We ran MACE-MPA-0 (machine-learned potential) on Mo2Co3Pt3 [Pmmm] and found that its volume is 14 Å3/atom.
We ran SevenNet-0 (machine-learned potential) on ZrTi2TaVN5 [Imm2] (-3% uniaxial strain along [001]) and found that its volume is 10 Å3/atom.
When NbSSe [P-6m2] (P-6m2 site ordering, fraction of unlike pairs = 5%) is calculated with DFT-PBE (remark: doubtful: it includes the strain energy of another functional's geometry), the configurational energy relative to the ordered P-6m2 structure containing 30% unlike pairs is -3.239 meV/atom.
We ran DFT-r2SCAN on Ba₃Sn₂TiO₉ (barium tin titanium oxide) [P4/mmm] (ε_biax = +1.6% in the (100) plane) and found that its volume is 14 Å3/atom.